When a silicon dangling bond backed by two Si and one Ge near the interface of SiO2 on Si0.5Ge0.5(001) biaxially strained to Si (0.8 Å into the Si0.5Ge0.5 from interface 2, total charge 0, reaction: Si• + H2 → Si-H + H) is calculated with r²SCAN+rVV10 (remark: one path at one site in one model; the same calculation in HSE06 missed its lab check), the reaction energy from separated reactants to separated products is 1.24 eV.